{"compound": "orthorhombic titanium orthosilicate (TiSiO₄)", "space_group": "Cmmm", "system": "uniaxial strain ε = +2% along [001]", "method": "PBE", "lowest optical phonon at the zone centre (negative if imaginary) [cm⁻¹]": 34.84}
{"compound": "orthorhombic As₂In₃P", "space_group": "Imm2", "method": "PBE", "lowest optical phonon at the zone centre (negative if imaginary) [cm⁻¹]": 52.43}
{"compound": "tetragonal AgAl₃La", "space_group": "I4mm", "method": "SevenNet-0 (machine-learned potential)", "lowest optical phonon at the zone centre (negative if imaginary) [cm⁻¹]": 72.25}
{"compound": "trigonal BGaN₃Y", "space_group": "P3m1", "method": "PET-OMAD-S (machine-learned potential)", "lowest optical phonon at the zone centre (negative if imaginary) [cm⁻¹]": -229.6}
{"compound": "α-magnesium", "system": "biaxially strained by -1.6% in the (11-20) plane", "method": "PBEsol", "lowest optical phonon at the zone centre (negative if imaginary) [cm⁻¹]": 130.4}
{"compound": "rhombohedral AgBr₄Li₃", "space_group": "R-3m", "method": "SevenNet-l3i5+D3(BJ) (machine-learned potential)", "lowest optical phonon at the zone centre (negative if imaginary) [cm⁻¹]": 35.73}
{"compound": "monoclinic CoGePt₅Si₅", "space_group": "Pm", "method": "MACE-MPA-0 (machine-learned potential)", "lowest optical phonon at the zone centre (negative if imaginary) [cm⁻¹]": 59.69}
{"compound": "orthorhombic HfO₈Si₂Sn", "space_group": "Cmmm", "system": "same cell size and shape as SnGeSi₂O₈", "method": "r2SCAN", "lowest optical phonon at the zone centre (negative if imaginary) [cm⁻¹]": -29.67}